CuBe2InS4 (space group I-42m)
functional: r²SCAN
magnetic moment per atom: 0.00 μB/atom

LaYO2(O2) (space group Cm), (201) slab
functional: r²SCAN
specific surface energy: 0.91 J m⁻²